Simulation summary

O9 Sc1 Sn2 Sr3 [#164] / DFT (r2SCAN) / shear elastic modulus: 83.5 GPa / Young's modulus: 212 GPa / transverse contraction ratio: 0.27 / density: 5.63 g cm⁻³ / modulus of hydrostatic compression: 153 GPa / universal anisotropic index: 0.26
Ba6 Rh1 S1 [#148] / DFT (r2SCAN) / magnetic moment: 0.1 Bohr magnetons per atom